DFT-PBEsol predicts that monoclinic Zn3PBrI2 (space group Pm, #6) has a total (electronic + ionic) dielectric constant of 9.3.
DFT (LDA) predicts that tetragonal Pd2AlGa (space group P4/mmm, #123) has a V/N of 13.8 Å³/atom.
MACE-MPA-0 (machine-learned potential) predicts that hexagonal NbPdGe (space group P-62m, #189) has a second-order elastic constant C44 of 105.9 GPa, a Voigt-Reuss-Hill Poisson ratio ν_VRH of 0.340, a polycrystalline longitudinal sound velocity of 5.336 km s⁻¹, a polycrystalline transverse sound velocity of 2.629 km s⁻¹ and a θD from elastic constants of 349.0 K.
DFT-r2SCAN predicts that ZrCdIn2 (space group P4/mmm) has a ρ_calc of 8.340 g/cm3, a nearest-neighbor distance averaged over all atoms of 3.112 Å, a length of lattice vector a of 4.454 Å, a cell length c of 4.349 Å and a mean bond length between the Cd site and its 12 nearest neighbours of 3.125 Å.
DFT-PBEsol predicts that tetragonal TiRh2Al (space group I4/mmm, #139) (remark: doubtful) has an intraband plasma energy for polarisation parallel to the basal plane of 1.589 eV.
DFT-r2SCAN gives SnPb3S3Se (space group Cm) a formation energy of -0.61 eV atom⁻¹.
DFT-r2SCAN predicts that MgScCuP2 (space group P3m1) has a density of states within about 0.2 eV of the Fermi energy of 0.057 states/eV per atom.
DFT-r2SCAN predicts that orthorhombic RbBa2TaO5 (space group Immm, #71) (remark: doubtful: two programs disagree under PBEsol) has an average electron effective mass of 1.30 m0.
PET-OMat-S (machine-learned potential) gives orthorhombic Li2SrSnTe2Se2 (space group Fmm2, #42) a V/N of 29.3 Å³/atom.
PET-MAD-S 1.6+D3(BJ) (machine-learned potential) predicts that monoclinic K2CdThTeS3 (space group Pm, #6) has a polycrystalline transverse sound velocity of 2.014 km s⁻¹ and a θD from elastic constants of 218.0 K.
DFT-PBEsol gives orthorhombic BaCaCdS3 (space group Cmcm, #63) a theoretical energy gap of 2.18 eV.
DFT-PBEsol gives InGeO3 (space group P-31m) a second-order elastic constant C33 of 138.8 GPa, a second-order elastic constant C44 of 30.19 GPa, a Voigt-Reuss-Hill Poisson ratio ν_VRH of 0.322, a polycrystalline longitudinal sound velocity of 5.567 km s⁻¹, a polycrystalline transverse sound velocity of 2.850 km s⁻¹ and a θD from elastic constants of 388.6 K.